Simulation summary

r²SCAN gives Cd2Si2Sb3As (C2) a calculated band gap of 0.54 eV.
r²SCAN predicts that Vac_{O}⁰ (site 2 of 2) in Mg2PbMnO6 (R3) (supercell size: 40 atoms) has a total spin moment ms of the cell of 12 Bohr magnetons and a highest spin magnetic moment among all atomic sites of 2.640 Bohr magnetons.
r2SCAN+SOC predicts that SrLaCu2As2 (P-3m1) (remark: doubtful: it includes the strain energy of another functional's geometry) has an enthalpy of formation of -1.01 eV atom⁻¹.
HSE12 predicts that Al3GaSe2S2Te2 (P1) has a median energy of optical transitions of 6.814 eV.